First-principles data

* Ca8Co (Fm-3m): LDA formation energy 0.04 eV per atom
* ZrRhP (Pnma): r²SCAN+SOC (remark: doubtful: it includes the strain energy of another functional's geometry) formation energy -1.40 eV per atom